Simulation summary

| Formula | Space group | lab value | Theory | Δn | Refractive index |
|---|---|---|---|---|---|
| SnBr2 | Pnma, No. 62 | - | r2SCAN, of the electrons alone, at long wavelengths | 0.271 | 2.340 |
| NaBiCl4 | P-1 | - | r2SCAN, of the electrons alone, at long wavelengths | 0.164 | 1.936 |
| Ba13Sn8Si6As22 | I-42m, No. 121 | - | r2SCAN, of the electrons alone, at long wavelengths | 0.163 | 3.295 |
| CdTaVO6 | Cm, No. 8 | - | r2SCAN, of the electrons alone, at long wavelengths | 0.230 | 2.208 |
| Ba2CdAs2 | Cmc21 | - | r2SCAN, of the electrons alone, at long wavelengths | 0.058 | 3.070 |
| Sm3(BO3)S3 | P-1, No. 2 | - | r2SCAN, of the electrons alone, at long wavelengths | 0.068 | 2.330 |
| Cs2Pd3S4 | Fmmm | - | r2SCAN, of the electrons alone, at long wavelengths | 0.535 | 2.458 |
| CsBTeS | C2/m, No. 12 | - | r2SCAN, of the electrons alone, at long wavelengths | 0.473 | 1.964 |
| PbO | Pbcm | size of the birefringence = 0.2 (massicot, at 671 nm, greatest minus least index, Li light), refractive index = 2.51 (massicot, at 589 nm) | HSE06, of the electrons alone, at long wavelengths | 0.217 | 2.219 |
| LiInBr4 | I-4, No. 82 | - | r2SCAN, of the electrons alone, at long wavelengths | 0.021 | 1.782 |
| KScSe2 | R-3m | - | r2SCAN, of the electrons alone, at long wavelengths | 0.443 | 2.412 |
| Ba2MgB2S6 | R-3m, No. 166 | - | HSE06, of the electrons alone, at long wavelengths | 0.348 | 2.148 |
| CsK3Se2 | Pn-3m, No. 224 | - | r2SCAN, of the electrons alone, at long wavelengths | 0.000 | 1.783 |
| NbO2I | P21/m, No. 11 | - | r2SCAN, of the electrons alone, at long wavelengths | 0.267 | 2.517 |
| KBiTi2O6 | C2/m, No. 12 | - | HSE06, of the electrons alone, at long wavelengths | 0.664 | 1.966 |
| tetragonal GeS2 | I-42d, No. 122 | GeS2 (amorphous): refractive index = 2.1635 (at 532 nm) | r2SCAN, of the electrons alone, at long wavelengths | 0.052 | 2.350 |
| Bi2Se3 | Cm, No. 8 | - | r2SCAN, of the electrons alone, at long wavelengths | 1.663 | 4.509 |
| sulvanite-type Cu3TaSe4 | - | - | r2SCAN, of the electrons alone, at long wavelengths | 0.000 | 2.609 |
| rhombohedral RbGeI3 | - | - | r2SCAN, of the electrons alone, at long wavelengths | 0.002 | 2.672 |
| LiBe2F5 | Ccc2 | - | r2SCAN, of the electrons alone, at long wavelengths | 0.007 | 1.309 |
| KLiSiF6 | P312 | - | r2SCAN, of the electrons alone, at long wavelengths | 0.004 | 1.341 |
| HgWO4 | C2/c | - | r2SCAN, of the electrons alone | 0.272 | 2.182 |
| TaCO4 | Cmmm, No. 65 | - | r2SCAN, of the electrons alone | 0.182 | 1.848 |
| Li2MoO4 | C2/c, No. 15 | - | r2SCAN, of the electrons alone, at long wavelengths | 0.112 | 2.001 |
| ZrBr4 | Cmmm, No. 65 | - | r2SCAN, of the electrons alone, at long wavelengths | 0.282 | 2.031 |
| matlockite PbClF | - | refractive index = 2.1 (matlockite, at 589 nm) | HSE06, of the electrons alone, at long wavelengths | 0.131 | 2.026 |
| Th2GeN2Te2 | R-3m, No. 166 | - | r2SCAN, of the electrons alone, at long wavelengths | 0.051 | 3.559 |
| BiTeI | Pnma, No. 62 | - | r2SCAN, of the electrons alone, at long wavelengths | 0.610 | 3.210 |
| NaSnP | P63mc | - | r2SCAN, of the electrons alone, at long wavelengths | 0.606 | 2.999 |
| Sn2SeI2 | R-3m | - | r2SCAN, of the electrons alone, at long wavelengths | 0.746 | 3.229 |
| NaAs4O6Cl | C2/m | - | r2SCAN, of the electrons alone, at long wavelengths | 0.308 | 1.890 |
| Ac2O3 | P-3m1, No. 164 | - | r2SCAN, of the electrons alone, at long wavelengths | 0.015 | 2.051 |